First-principles data

crystal & space group & case & theory & result \\
\hline
SnSi6C2Ge5 & R3m & - & DFT-PBEsol & softest optical mode frequency at q = 0 (negative if unstable) 44.52 cm⁻¹ \\
intermetallic NiAl3 & C2/m & uniaxial strain ∥ [100]: +2% & DFT (LDA) & softest optical mode frequency at q = 0 (negative if unstable) 87.38 cm⁻¹ \\
intermetallic MoIr2Zn & P4/mmm & - & vdW-DF-cx & volume 14.1 Å^3/atom \\
Au2CdSiTe4 & I-4 & - & hybrid DFT (HSE06) & computed Eg^dir 0.552 eV; harmonic mean of the directional hole effective masses 0.204 mₑ \\